DFT results

- Sc3Te2Se2 (C2/m): DFT-r2SCAN volume 25 Å³/atom
- SnBeK2Te4 (I-42m): DFT-r2SCAN bulk modulus 21 GPa
- ScSbO3(01-12) (R3m): DFT-r2SCAN surface energy 1.0 J/m2
- arsenopyrite (iron arsenic sulfide): G0W0@r2SCAN, before the exciton calculated band gap by G0W0, before the exciton 0.90 eV